First-principles data

Pt2Ag5 in C2/m, (001) surface, 12.4 Å film by r²SCAN -> density of states within about 0.2 eV of the Fermi energy 0.340 states/eV per atom